Simulation summary

compound	space group	theory	remark	energy of mixing from ZrTiSe2S2 and ZrTiTe2Se2 in the P2/m structure [meV/atom]
SSe2TeTiZr	P2/m, no. 10	MACE-MPA-0 (machine-learned potential)	doubtful: it includes the strain energy of another functional's geometry	15.19